Simulation summary

When Al_{Pb} (next to 5 S and 1 Se) in Pb3S2Se (space group P4/mmm) (1 in 12) is calculated with HSE06 hybrid DFT (remark: doubtful: the cells may differ in a second way, such as a distortion that only some of them made, so their differences needn't come from the stated change), the computed maximum bandgap in the neighbourhood of the Fermi energy is 0.979 eV and the computed E_gap (HOMO-LUMO) is 0.000 eV. We ran r2SCAN meta-GGA on Ir_{Pt} (next to 12 Pt) in RhPt4 (space group R-3m) (1 in 28) and found that its unit cell dimension a is 2.766 angstrom, its length of lattice vector c is 33.85 angstrom, its average of the 12 shortest interatomic distances from the doping site is 2.766 angstrom and its ΔV_atom/V_atom is -0.230 %. When Ta_{Sn} in L21 MnCo2Sn (1 in 8) is calculated with r2SCAN meta-GGA, the ΔE_sub is -0.9 eV. When MgGd3O (space group R-3m) is calculated with mBEEF, the DOS within ~0.4 eV of EF is 0.785 states/eV per atom and the max. atomic spin moment ms is 7.076 μ_B. When a Sc2AsSe(11-20) slab (space group R-3m) (5.7 Å film) is calculated with HISS (remark: doubtful: it includes the strain energy of another functional's geometry), the surface energy is 1.3 J/m^2. When a NbCoGe(100) slab (space group Pnma) (9.4 Å film) is calculated with HSE06 hybrid DFT, the work function Φ is 4.7 eV. When neutral Vac_{Pd} (site 2 of 3) in Ba2LaPd4Sn3 (space group P-4m2) (30-atom cell) is calculated with HSE03, the DOS within ~0.4 eV of EF is 0.537 states/eV per atom. When Ga3Al2N3SbAs (space group Cm) is calculated with DFT (PBEsol), the computed Eg is 0.0 eV. When neutral Vac_{K} (site 2 of 2) in K3Nb2BiO9 (space group P-3m1) (30-atom cell, from the pure elements) is calculated with SCAN+rVV10 (remark: doubtful: it includes the strain energy of another functional's geometry), the formation enthalpy is 5.3 eV. We ran SOGGA on the (10-11) surface of LiCo6Ge6 (space group P6/mmm) (7.5 Å film) and found that its computed Eg is 0.0 eV. We ran BLYP on a MgTe(010) slab (space group Pmmn) (7.0 Å film) and found that its ionization energy is 5.1 eV. We ran r²SCAN+rVV10 on neutral Vac_{O} (next to 1 Mn and 2 Ti) in TiMnO4 (space group Cccm) (36-atom cell) and found that its total spin moment ms of the cell is 18 μ_B and its max. atomic spin moment ms is 3.198 μ_B.